Calculated properties

Mg$_2$CdZn$_2$O$_5$ in Imm2, copper atom occupying a zinc lattice site (site 1 of 2), 1 in 10 by HSE06 => substitution energy 2.29 eV
tetragonal zirconia, ruthenium atom occupying a zirconium lattice site, 1 in 16 by r2SCAN => substitution energy 9.00 eV
BaTl2S2 in R-3m, In substituting for Tl, 1 in 14 by r2SCAN+rVV10 => substitution energy 0.10 eV
PbSnSeTe in R$\bar{3}$m, bismuth atom occupying a tellurium lattice site (next to 6 Pb), 1 in 8 by TM (remark: doubtful: it includes the strain energy of another functional's geometry) => substitution energy 1.34 eV
VW3Cr4 in P4/mmm, Ti substituting for V, 1 in 4 by SOGGA11 (remark: doubtful: it includes the strain energy of another functional's geometry) => substitution energy 0.09 eV
TaW$_3$S$_2$Se$_6$ in P3m1, nitrogen atom occupying a sulfur lattice site (site 2 of 2), 1 in 6 by r2SCAN+D3(BJ) => substitution energy 1.91 eV
CuCo2Te4 in I41/amd, Sb substituting for Te, 1 in 16 by vdW-DF-cx (remark: doubtful: it includes the strain energy of another functional's geometry) => substitution energy 0.31 eV
VPt$_3$ in Pm$\bar{3}$m, zinc atom occupying a platinum lattice site, 1 in 24 by r2SCAN => substitution energy -0.19 eV
PbS (lead sulfide) in P6$_3$/mmc, indium atom occupying a lead lattice site, 1 in 18 by PBEsol => substitution energy 0.42 eV
Cd4Zn3S7 in Imm2, Sb substituting for S (site 4 of 7), 1 in 14 by r2SCAN+D3(BJ)+SOC (remark: doubtful: it includes the strain energy of another functional's geometry) => substitution energy 3.08 eV
triclinic thallium antimony sulfide, phosphorus atom occupying a sulfur lattice site (site 4 of 4), 1 in 16 by r2SCAN (remark: doubtful: it includes the strain energy of another functional's geometry) => substitution energy 2.24 eV
NbRu$_2$Al in Fm$\bar{3}$m, titanium atom occupying an aluminum lattice site, 1 in 8 by rMS-RPBEl (remark: doubtful: it includes the strain energy of another functional's geometry) => substitution energy 0.71 eV
BaYF$_5$ in C2/c, lanthanum atom occupying an yttrium lattice site, 1 in 4 by HSE06 (remark: doubtful: it includes the strain energy of another functional's geometry) => substitution energy 0.23 eV
Mo$_4$Co$_4$GeSi$_3$ in C2, arsenic atom occupying a silicon lattice site (site 1 of 2), 1 in 9 by PBEsol => substitution energy 2.08 eV
Ba$_2$WO$_5$ in Pnma, manganese atom occupying a tungsten lattice site, 1 in 4 by HSE06 (remark: doubtful: it includes the strain energy of another functional's geometry) => substitution energy 7.21 eV
Co2Al5 in P63/mmc, Ir substituting for Co (12-fold site), 1 in 8 by SevenNet-l3i5 (machine-learned potential) => substitution energy -1.06 eV
La$_2$ScPd$_4$Sb$_3$ in C222, strontium atom occupying a lanthanum lattice site, 1 in 6 by HSE06 => substitution energy 0.81 eV
HfCoSi in Pnma, palladium atom occupying a cobalt lattice site, 1 in 8 by SevenNet-l3i5 (machine-learned potential) => substitution energy 0.01 eV
TiMoMn$_4$ in F$\bar{4}$3m, copper atom occupying a manganese lattice site, 1 in 16 by r2SCAN => substitution energy 0.17 eV
Cu2Al3 in P-3m1, Ga substituting for Cu, 1 in 12 by HSE06 => substitution energy 1.64 eV
reidite (zirconium silicate) in I4$_1$/a, bromine atom occupying an oxygen lattice site, 1 in 16 by AM05 (remark: doubtful: it includes the strain energy of another functional's geometry) => substitution energy 7.54 eV
RuNbO$_4$ in P$\bar{4}$2$_1$m, nitrogen atom occupying an oxygen lattice site (next to 1 Nb and 2 Ru), 1 in 16 by r2SCAN+D3(BJ)-ATM => substitution energy 2.50 eV
Sn$_2$Ge$_7$Si$_7$ in Pm, phosphorus atom occupying a tin lattice site (next to 3 Ge and 1 Si), 1 in 4 by r2SCAN+SOC => substitution energy 0.14 eV
TaW4Mo in P21/m, Sc substituting for Ta, 1 in 4 by HSE06 => substitution energy 1.35 eV
ZrTi$_2$N$_3$ in P$\bar{3}$m1, phosphorus atom occupying a nitrogen lattice site (site 2 of 4), 1 in 24 by MACE-MPA-0 (machine-learned potential) => substitution energy 2.28 eV
Mg$_3$Pb$_3$P$_2$TeO$_{14}$ in P321, silicon atom occupying a phosphorus lattice site, 1 in 4 by PBEsol => substitution energy 1.44 eV
Sr2Ca6Ir in Fm-3m, Cu substituting for Ir, 1 in 4 by r2SCAN+SOC (remark: doubtful: it includes the strain energy of another functional's geometry) => substitution energy 1.25 eV
Al$_5$BN$_3$As$_3$ in P3m1, carbon atom occupying a nitrogen lattice site (site 1 of 3), 1 in 12 by LDA (remark: doubtful: it includes the strain energy of another functional's geometry) => substitution energy 1.68 eV
Al$_6$Ge$_5$ in R$\bar{3}$c, tin atom occupying a germanium lattice site (6-fold site), 1 in 20 by r2SCAN => substitution energy 0.49 eV
Co$_2$AuSe$_4$ in I4$_1$/amd, tellurium atom occupying a selenium lattice site, 1 in 16 by PBEsol => substitution energy 0.30 eV
AgGa$_6$Sn in P4/mmm, gold atom occupying a silver lattice site, 1 in 4 by OFR2 (remark: doubtful: it includes the strain energy of another functional's geometry) => substitution energy -0.30 eV
Th$_5$Pb$_4$ in P6$_3$/mcm, bismuth atom occupying a lead lattice site (8-fold site), 1 in 16 by r2SCAN+SOC (remark: doubtful: it includes the strain energy of another functional's geometry) => substitution energy -0.43 eV